When a free-standing 2D crystal of β-tellurium monoiodide in C2/m (2-layer-thick film) is calculated with r2SCAN+D3(BJ), the cleavage energy is 0.25 J m⁻².
We ran r2SCAN meta-GGA on the point defect Ca$_{Mg}$ in MgZrRhZn in F-43m (1-in-8 replacement) and found that its density of states within about 0.4 eV of the Fermi energy is 0.594 states/eV per atom.